Calculations on Y replacing Hf next to Nb replacing Hf in baddeleyite-type hafnium(IV) oxide (charge +1, spin 1/2, about C1 symmetry, nucleus: Hf with 7 O at 2.06 to 2.18 Å, 2.16 Å from the atom with the most spin) with hybrid DFT (HSE06) (remark: the isotropic part lacks core polarization) yield a smallest-magnitude principal value of the ¹⁷⁷Hf hyperfine tensor of -16.0 MHz, a ¹⁷⁷Hf A-tensor eigenvalue of intermediate magnitude of -17.3 MHz and a largest-magnitude principal value of the ¹⁷⁷Hf hyperfine tensor of -18.7 MHz.